First-principles data

CaCr2Se4 (space group P2/m) by r²SCAN shifted to the HSE06 gap => refractive index (589 nm, 46° from c) 2.91, nb(589 nm) 3.26, refractive index at 589 nm in a direction 28° from the a axis 3.56
C3H8Cl5N2NaO2Os (space group P-1) by r²SCAN+rVV10 shifted to the HSE06 gap => index of refraction at 40° to the b-axis for a wavelength of 589 nm 1.90, refractive index (589 nm, 29° from c) 2.00, refractive index at 589 nm in a direction 22° from the a axis 2.01
CsRe(PO4)2 (space group P-3) by r²SCAN shifted to the HSE06 gap => n⊥c (λ = 589 nm) 1.40, index of refraction along c at a wavelength of 589 nm 1.90
Ag3PS3 (space group R3c) by r²SCAN shifted to the HSE06 gap => n⊥c (λ = 589 nm) 2.93, index of refraction along c at a wavelength of 589 nm 2.70
K4Co3F12 (space group C2/m) by r²SCAN+U shifted to the HSE06 gap => refractive index (589 nm, 49° from c) 1.55, refractive index at 589 nm in a direction 30° from the a axis 1.57, nb(589 nm) 1.59
nickel(II) niobate (space group C2/m) by r²SCAN+U shifted to the HSE06 gap => refractive index (589 nm, 24° from c) 2.26, refractive index at 589 nm in a direction 47° from the a axis 2.51, nb(589 nm) 2.60
C12H20N2OSi (space group P2_1) by r²SCAN+rVV10 shifted to the HSE06 gap => refractive index (589 nm, 10° from c) 1.62, nb(589 nm) 1.65, refractive index at 589 nm nearly normal to the bc plane 1.67
RbCo5S8 (space group C2/m) by r²SCAN shifted to the HSE06 gap => nb(589 nm) 4.26, index of refraction along c at a wavelength of 589 nm 4.71, refractive index at 589 nm normal to the bc plane 4.98
ordered CuBr1.5Cl0.5 (space group C2/m) by r²SCAN+rVV10 shifted to the HSE06 gap => refractive index (589 nm, 61° from c) 1.99, nb(589 nm) 2.71, refractive index at 589 nm in a direction 20° from the a axis 3.38
RuC4O4F6 (space group P-1) by r²SCAN+rVV10 shifted to the HSE06 gap => refractive index (589 nm, 45° from c) 1.62, index of refraction at 45° to the b-axis for a wavelength of 589 nm 1.63, refractive index at 589 nm in a direction 22° from the a axis 2.14
Ba4CoI2O12 (space group R-3m) by r²SCAN shifted to the HSE06 gap => n⊥c (λ = 589 nm) 2.01, index of refraction along c at a wavelength of 589 nm 1.97
Cu2InRuO6 (space group P-1) by r²SCAN shifted to the HSE06 gap => refractive index at 589 nm in a direction 42° from the a axis 2.97, index of refraction at 54° to the b-axis for a wavelength of 589 nm 3.15, refractive index (589 nm, 36° from c) 3.33